Computed values

CH2CNHCH2 on the (0001) surface of cobalt was studied in rev-vdW-DF2, where its shortest C-Co distance (adsorbate C, surface Co) equals 1.92 angstrom, its shortest N-Co distance (adsorbate N, surface Co) equals 2.03 angstrom, its longest C–H bond in the adsorbed species equals 1.13 angstrom, its d(C–C) in the adsorbate equals 1.43 angstrom, its longest C–N bond in the adsorbed species equals 1.45 angstrom and its internal N-H bond length of the adsorbate equals 1.03 angstrom.